DFT results

Crystal & Symmetry & Case & Method & Remark & Result \\
\hline
Mo$_{3}$NbSe$_{8}$ & Pmm2 & uniaxial ε_[001] = +3%, ε$_{⊥}$ = 0 & PBE+D3(BJ) & - & electronic density of states near the Fermi level (within about 0.4 eV) 0.271 states/eV per atom; ΔE vs. the undeformed cell 8.966 meV per atom; uniaxial tensile stress (negative in compression) 4.877 GPa \\
Mn2STe & Cm & on the lattice of Cd2STe & PBE & - & magnetization M 2.50 μ_B/atom \\
AlO$_{4}$Sb & P3$_{1}$21 & (0001)-plane biaxial strain: +1.5% & PBE & - & atomic volume 16.8 Å³/atom \\
KMnP & P4/nmm & - & PBEsol & not the ground state & magnetization M 0.55 μ_B/atom \\
AsLiRh$_{2}$ & Fm$\bar{3}$m & at 3 gigapascals & PBEsol & without LO-TO splitting & top zone-centre optical mode 451 cm⁻¹ \\
F$_{6}$In$_{2}$KMo & Fm$\bar{3}$m & - & PBEsol & - & calculated E$_{gap}$ 0.23 eV \\
HfO$_{8}$SnTi$_{2}$ & P2 & - & r2SCAN & - & atomic volume 12.7 Å³/atom \\
SnSi6Ge7 & R3m & +2% uniaxial strain along [0001] & PBEsol & - & atomic volume 22.5 Å³/atom \\